{"compound": "surface-hydroxylated (-111)-oriented monoclinic HfO2 carrying 2.3 terminally bound and 2.3 bridged OH per nm²", "system": "reaction Mo(CO)6 → Mo(CO)5* + CO, lateral cell area: 1.31 nm²", "method": "r2SCAN+rVV10", "d_TS(Mo–O) of the bond formed in the reaction [Å]": 2.75, "Mo–C separation at the saddle point for the bond that breaks [Å]": 2.82, "lower limit on the imaginary-mode wavenumber at the TS [cm⁻¹]": 127, "zero-point energy of the transition state less that of the separated reactants [eV]": -0.02}